[r²SCAN] Nb4TaC4 (I4/m, No. 87): formation energy = -0.7 eV per atom
[r²SCAN] ordered Mg0.75Zn0.25Cu2 (R3m, No. 160): formation energy = -0.1 eV per atom